Simulation summary

RPBE on r2SCAN geometries predicts that Y on Ir's site in IrSi (space group Pnma) (remark: not checked against measurements) has a solution energy (against bulk Y and bulk Ir) of 0.99 eV.